- 4H-silicon carbide (P6$_3$mc), initialized in form 2 of P63mc: PET-MAD-S 1.6+D3(BJ) (machine-learned potential) energy per atom referenced to the R3m structure 2.38 meV per atom